Simulation summary

DFT-HSE06 run on alpha-quartz germanium dioxide in P3₁21, Al-for-Ge substitution (Al_Ge), most favourable atomic arrangement for each defect charge (remark: not checked against measurements) finished: relaxation volume (charge -1, Fermi level at the valence band top) = 4.8 Å³, relaxation volume (charge -1, Fermi level at the conduction band bottom) = -4.2 Å³, slope of the formation energy with tensile biaxial strain in the (001) plane (charge -1, Fermi level at the valence band top) = -29 meV/%, slope of the formation energy with tensile strain under uniaxial stress along [100] (charge -1, Fermi level at the valence band top, minimum over orientations) = -15 meV/%, slope of the formation energy with tensile strain under uniaxial stress along [100] (charge -1, Fermi level at the valence band top, maximum over orientations) = -3 meV/%
DFT-HSE06 run on hafnium oxide (HfO₂) in Pca2₁, interstitial C (Cᵢ), lowest-energy structure on the migration pathway (remark: a rival form or path lies close; not checked against measurements) finished: relaxation volume (charge -2, Fermi level at the valence band top) = 9.6 Å³, relaxation volume (charge -2, Fermi level at the conduction band bottom) = 6.8 Å³
DFT-r2SCAN run on HfZrO4 in Pc, F on O's site next to Mg on Hf's site, an ordered alloy, in its lowest form at each charge (remark: not checked against measurements) finished: relaxation volume (charge -1, Fermi level at the valence band top) = 0.7 Å³, relaxation volume (charge -1, Fermi level at the conduction band bottom) = -1.4 Å³, slope of the formation energy with tensile biaxial strain in the (001) plane (charge -1, Fermi level at the valence band top) = 21 meV/%, slope of the formation energy with tensile strain under uniaxial stress along [100] (charge -1, Fermi level at the valence band top) = 21 meV/%
DFT-HSE06 run on wurtzite gallium nitride in P6₃mc, antisite Ga on the N sublattice (Ga_N), most favourable atomic arrangement for each defect charge (remark: not checked against measurements) finished: relaxation volume (charge +1, Fermi level at the valence band top) = 18.1 Å³, relaxation volume (charge +1, Fermi level at the conduction band bottom) = 24.2 Å³, slope of the formation energy with tensile biaxial strain in the (001) plane (charge +1, Fermi level at the valence band top) = -355 meV/%, slope of the formation energy with tensile strain under uniaxial stress along [100] (charge +1, Fermi level at the valence band top) = -121 meV/%
DD-r2SCAN run on cubic Y2O3 in Ia-3, Cu on Y's site, in its lowest form at each charge (remark: not checked against measurements) finished: relaxation volume (charge 0) = -13.8 Å³
DFT-HSE06 run on rock-salt magnesium oxide, O-site vacancy (V_O), most favourable atomic arrangement for each defect charge (remark: not checked against measurements) finished: relaxation volume (charge +2, Fermi level at the valence band top) = 6.2 Å³, relaxation volume (charge +2, Fermi level at the conduction band bottom) = 26.8 Å³, slope of the formation energy with tensile biaxial strain in the (001) plane (charge +2, Fermi level at the valence band top) = -87 meV/%, slope of the formation energy with tensile strain under uniaxial stress along [110] (charge +2, Fermi level at the valence band top) = -42 meV/%
DFT-r2SCAN run on LuSi in Cmcm, Lu on Si's site paired with interstitial Si, lowest such form found finished: relaxation volume (96-site supercell) = 36.0 Å³, Bader charge of the antisite Lu atom = 0.65 e, Bader charge of the interstitial Si atom = -1.34 e
DD-r2SCAN run on β-Si3N4 in P63/m, B on Si's site next to interstitial H, in its lowest form at each charge (remark: the pair may not be bound; not checked against measurements) finished: relaxation volume (charge -2, Fermi level at the valence band top) = -0.3 Å³, relaxation volume (charge -2, Fermi level at the conduction band bottom) = -4.8 Å³, slope of the formation energy with tensile biaxial strain in the (001) plane (charge -2, Fermi level at the valence band top) = -91 meV/%, slope of the formation energy with tensile strain under uniaxial stress along [100] (charge -2, Fermi level at the valence band top, minimum over orientations) = -79 meV/%, slope of the formation energy with tensile strain under uniaxial stress along [100] (charge -2, Fermi level at the valence band top, maximum over orientations) = 8 meV/%